Computed values

Crystal & Space group & System & Functional & Calculated minimum direct band gap [eV] \\
\hline
SnGe2Si3N8 & C2/m & +3.6% uniaxial strain along [100] & LDA & 0.942 \\
Cd4SeTe3 & P3m1 & +1% biaxial strain in the (0001) plane & PBE+D3(BJ) & 0.338 \\